Simulation summary

Q: What does r²SCAN give for Pd8Sn2As (P4/mmm)?
A: The computed electronic band gap is 0.00 eV.

Task: estimate the DD-r2SCANH with spin-orbit coupling result for barium hexafluorophosphate (#115).
Answer: computed electronic band gap 14.81 eV

Q: What does r2SCAN+rVV10 give for BiAuTe (#12)?
A: The computed electronic band gap is 0.00 eV.

Task: estimate the r2SCAN+rVV10 result for KLi$_{2}$As (#59).
Answer: computed electronic band gap 1.21 eV

Task: estimate the r2SCAN+rVV10 result for KAg3Te2 (P-1) (no spin).
Answer: computed electronic band gap 0.55 eV

Task: estimate the r²SCAN result for ordered Cd$_{0.8}$Zn$_{0.2}$S (#186).
Answer: computed electronic band gap 1.69 eV

Q: What does HSE give for C3S8 (P-1)?
A: The computed electronic band gap is 2.18 eV.

Task: estimate the an optimally tuned hybrid with spin-orbit coupling result for RbGeIO6 (P312).
Answer: computed electronic band gap 6.26 eV

Task: estimate the HSE result for tristrontium aluminate (#148).
Answer: computed electronic band gap 4.93 eV
Experimentally, Sr3Al2O6 (Pa-3) has a band gap of 6.3 eV.

Task: estimate the HSE result for AgCr$_{5}$S$_{8}$ (#11).
Answer: computed electronic band gap 1.34 eV

Task: estimate the r2SCAN+U result for Mg$_{8}$V$_{5}$O$_{16}$ (#1).
Answer: computed electronic band gap 0.73 eV

Task: estimate the HSEsol result for spinel zinc indate.
Answer: computed electronic band gap 3.01 eV